With r²SCAN, we obtain for the (10-11) surface of ScNi6Ge4 (R-3m) a specific surface energy of 1.36 J/m2.